Simulation summary

Formula	Space group	System	Functional	Remark	Result
C2Nb2V	No. 127	-	r²SCAN	-	calculated energy gap 0.00 eV
WRh2	I41/amd	(101) surface, 7.6 Å film	rev-vdW-DF2	doubtful: it includes the strain energy of another functional's geometry	surface formation energy 3.38 J/m^2
BaGa6Ir	No. 123	K substituting for Ba (K_Ba), 1/4 substitution	vdW-DF2	doubtful: it includes the strain energy of another functional's geometry	substitutional energy 1.18 eV
AuLa5Rh2	No. 69	neutral Au antisite on the Rh site (Au_Rh) (site 1 of 2), periodic cell with 32 atoms	r²SCAN	-	avg. 1NN radial relaxation around the defect (+ outward, − inward) 0.098 Å; greatest distance moved by any host atom 0.227 Å
Cu3SbSe4	I-42m	-	HSE	-	electronic density of states near the Fermi level (within about 0.4 eV) 0.120 states/eV per atom
Mg2Pd3Sn2	No. 160	-	r²SCAN	-	electronic density of states near the Fermi level (within about 0.2 eV) 0.368 states/eV per atom
In3Pd2	-	(100)-oriented film, around 11 angstroms thick, outermost indium swapped out for thallium	HSE	-	electronic density of states near the Fermi level (within about 0.2 eV) 0.286 states/eV per atom
Ti4CP2N	P-3m1	(11-20) surface, 6.3 Å film	GGA-PBEsol	-	calculated energy gap 0.00 eV
Cu2Ga2YZr	No. 187	-	GGA-PBEsol	-	bulk elastic modulus 105 GPa
S2V3	-	Ti substituting for vanadium (Ti_V) (13-fold site) in a sheet, 6.67% Ti doping	MS-PBEl	-	electronic density of states near the Fermi level (within about 0.4 eV) 0.681 states/eV per atom
AlH3	No. 63	neutral vacant Al site (Va_Al) (site 1 of 2), 72-atom cell, Al-rich growth conditions	PBEsol+D3(BJ)	doubtful: it includes the strain energy of another functional's geometry	defect formation energy 3.64 eV
Ga2Pt5Y	No. 69	-	SOGGA11	-	electronic density of states near the Fermi level (within about 0.4 eV) 0.250 states/eV per atom